Simulation summary

crystal & functional & remark & adatom–C bond length (shortest) at the lowest-barrier diffusion transition state [angstrom] & height above the topmost atom of the clean surface at the saddle point of the lowest-barrier hop [angstrom] & Bader charge in the transition state (TS) of the easiest hop [e] & abs(ms) of the adatom from Hirshfeld partitioning, saddle point of the lowest-barrier hop [Bohr magnetons] \\
\hline
isolated hafnium atom adsorbed on the graphene basal plane & r2SCAN+rVV10 & functionals disagree on its spin & 2.29 & 2.06 & 0.75 & 0.85 \\